We ran r2SCAN+rVV10 on Rb₄OBr₂ (I4/mmm, no. 139) and found that its hole mass (in the ab plane) is 0.94 m_e.